Simulation summary

With r2SCAN+SOC, we obtain for Ag5Cu2 (space group I4/mmm) a V/N of 15.6 Å³ per atom.

Calculations on AgBC4PN3 (space group R3m) (-2.4% [11-20] uniaxial strain) with PET-OMat-S (machine-learned potential) yield a V/N of 20.7 Å³ per atom.